Computed values

Within r2SCAN meta-GGA, a Ga atom (bonded to 4 O at 1.77 to 1.88 Å) in amorphous In-Ga oxide (In:Ga = 1:5) (defect-free, quenched sample 4) (remark: such values missed their lab check; a learned potential made the glass) is found to have a gallium-71 quadrupolar coupling C_Q of -16.3 MHz and an electric field gradient asymmetry parameter of 0.44. Within r2SCAN meta-GGA, a Ga atom (bonded to 4 O at 1.83 to 1.95 Å) (the highest in coupling of 3 such) in non-crystalline In–Ga–Zn oxide with [In]:[Ga]:[Zn] = 1:4:1 (defect-free, quenched sample 7) (remark: such values missed their lab check; a learned potential made the glass) is found to have a gallium-71 quadrupolar coupling C_Q of 22.1 MHz and an electric field gradient asymmetry parameter of 0.24. Within r2SCAN meta-GGA, a Ga atom (neighbours O at 1.81, 1.84, 1.85 and 1.91 Å; nearest metal In at 3.10 Å; 2.43 Å from the defect) at interstitial H (charge +1; as a hydroxyl; nearest metals Ga at 2.4 Å, Zn at 2.5 Å, In at 2.9 Å, Zn at 3.0 Å and Ga at 3.3 Å) in amorphous InGaZnO4 cooled from the melt at 3 K/ps (remark: such values missed their lab check; a learned potential made the glass; the sign means little, as η is near 1) is found to have a gallium-71 quadrupolar coupling C_Q of -16.3 MHz and an electric field gradient asymmetry parameter of 0.92. A Ga atom (bonded to 5 O; 3.42 Å from the defect) at an O vacancy holding two H (charge 0; as two H on metals; the missing O was bonded to 3 Ga; nearest metals Ga at 1.9 Å, Ga at 2.3 Å, Ga at 2.7 Å, Ga at 3.0 Å and Ga at 3.3 Å) in a-In-Ga-O (cation ratio In:Ga = 1:2) was studied in HSE06 on r2SCAN geometries (remark: such values missed their lab check; a learned potential made the glass; includes a lasting rearrangement of the glass), where its gallium-71 quadrupolar coupling C_Q equals 9.7 MHz. A Ga atom (neighbours O at 1.87, 2.00, 2.05 and 2.06 Å; H at 1.52 Å; nearest metal Ga at 3.03 Å; 1.52 Å from the defect) at an O vacancy with one H 2.5 Å away (charge -1; as H on metal; the missing O was bonded to 3 Ga; the metals nearest to the vacant site are Ga at 1.1 Å, Ga at 1.6 Å, Ga at 2.5 Å, Ga at 3.1 Å and Ga at 3.4 Å) in amorphous Ga2O3 was studied in LAK on r2SCAN geometries (remark: such values missed their lab check; a learned potential made the glass; metals trap two of the electrons), where its gallium-71 quadrupolar coupling C_Q equals -39.7 MHz and its electric field gradient asymmetry parameter equals 0.31. A Ga atom (bonded to 4 O at 1.80 to 1.85 Å) in a-Ga-Zn-O (cation ratio Ga:Zn = 1:2) (defect-free, quenched sample 7) was studied in HSE06 on r2SCAN geometries (remark: such values missed their lab check; a learned potential made the glass), where its gallium-71 quadrupolar coupling C_Q equals 17.9 MHz. Within HSE06 on r2SCAN geometries, a Ga atom (bonded to 4 O at 1.81 to 1.87 Å) in a-Ga-Zn-O (cation ratio Ga:Zn = 5:1) (defect-free, quenched sample 8) (remark: such values missed their lab check; a learned potential made the glass) is found to have a gallium-71 quadrupolar coupling C_Q of 12.6 MHz. A Ga atom (bonded to 4 O; 3.89 Å from the defect) at an O vacancy holding one H (charge +1; as H on metal; the missing O was bonded to 2 In and 1 Ga; nearest metals Ga at 1.9 Å, In at 1.9 Å, In at 2.5 Å, Ga at 2.9 Å and Zn at 3.0 Å) in non-crystalline In–Ga–Zn oxide with [In]:[Ga]:[Zn] = 2:3:1 was studied in r2SCAN meta-GGA (remark: such values missed their lab check; a learned potential made the glass), where its gallium-71 quadrupolar coupling C_Q equals -10.2 MHz and its electric field gradient asymmetry parameter equals 0.46. A Ga atom (bonded to 4 O; 2.48 Å from the defect) at interstitial H (charge -1; as a hydroxyl; nearest metals Zn at 2.3 Å, Ga at 2.4 Å, Ga at 2.5 Å, Ga at 2.7 Å and Ga at 2.8 Å) in a-Ga-Zn-O (cation ratio Ga:Zn = 2:1) was studied in r2SCAN meta-GGA (remark: such values missed their lab check; a learned potential made the glass; metals trap two of the electrons; includes a lasting rearrangement of the glass), where its gallium-71 quadrupolar coupling C_Q equals -28.5 MHz and its electric field gradient asymmetry parameter equals 0.10. Within HSE06 on r2SCAN geometries, a Ga atom (bonded to 4 O; 3.03 Å from the defect) at interstitial H (charge -1; as a hydroxyl; nearest metals Ga at 2.5 Å, Zn at 2.5 Å, In at 3.0 Å, In at 3.0 Å and Ga at 3.0 Å) in non-crystalline In–Ga–Zn oxide with [In]:[Ga]:[Zn] = 1:3:6 (remark: such values missed their lab check; a learned potential made the glass; it may ionize in a larger cell; metals trap two of the electrons, and in HSE06 such forms are almost never as stable as charge +1) is found to have a gallium-71 quadrupolar coupling C_Q of 17.8 MHz. Within HSE06 on r2SCAN geometries, a Ga atom (bonded to 4 O; 3.28 Å from the defect) at interstitial H (charge -1; as H on metal; nearest metals Zn at 1.6 Å, Zn at 1.8 Å, Ga at 2.9 Å, Zn at 3.2 Å and Zn at 3.3 Å) in a-Ga-Zn-O (cation ratio Ga:Zn = 1:1) (remark: such values missed their lab check; a learned potential made the glass; usually not the lowest form at this charge; the sign means little, as η is near 1) is found to have a gallium-71 quadrupolar coupling C_Q of 14.8 MHz. Within r2SCAN meta-GGA, a Ga atom (with a share of the trapped electrons; neighbours O at 1.91, 1.92 and 1.96 Å; nearest metal In at 2.80 Å; 1.59 Å from the defect) at an O vacancy with one H 3.3 Å away (charge -1; as H on metal; the missing O was bonded to 2 Ga and 1 Zn; the metals nearest to the vacant site are Ga at 1.6 Å, In at 2.0 Å, Ga at 2.2 Å, Zn at 3.3 Å and In at 3.7 Å) in non-crystalline In–Ga–Zn oxide with [In]:[Ga]:[Zn] = 10:1:1 (remark: such values missed their lab check; a learned potential made the glass; it may ionize in a larger cell; metals trap two of the electrons, and in HSE06 such forms are almost never as stable as charge +1; includes a lasting rearrangement of the glass) is found to have a gallium-71 quadrupolar coupling C_Q of -17.8 MHz and an electric field gradient asymmetry parameter of 0.83. Within r2SCAN meta-GGA, a Ga atom (bonded to 4 O at 1.82 to 1.88 Å) in a-In-Ga-O (cation ratio In:Ga = 1:1) (defect-free, quenched sample 5) (remark: such values missed their lab check; a learned potential made the glass) is found to have a gallium-71 quadrupolar coupling C_Q of 34.0 MHz and an electric field gradient asymmetry parameter of 0.43. A Ga atom (bonded to 5 O at 1.86 to 1.98 Å) in amorphous In-Ga-Zn oxide (In:Ga:Zn = 1:2:1) (defect-free, quenched sample 8) was studied in HSE06 on r2SCAN geometries (remark: such values missed their lab check; a learned potential made the glass), where its gallium-71 quadrupolar coupling C_Q equals 12.0 MHz. A Ga atom (bonded to 4 O; 3.05 Å from the defect) at an O vacancy holding two H (charge 0; as two H on metals; the missing O was bonded to 2 In and 1 Zn; nearest metals Zn at 2.0 Å, In at 2.1 Å, Zn at 2.9 Å, In at 3.1 Å and Zn at 3.4 Å) in non-crystalline In–Ga–Zn oxide with [In]:[Ga]:[Zn] = 2:1:2 was studied in r2SCAN meta-GGA (remark: such values missed their lab check; a learned potential made the glass; includes a lasting rearrangement of the glass), where its gallium-71 quadrupolar coupling C_Q equals 11.3 MHz and its electric field gradient asymmetry parameter equals 0.62.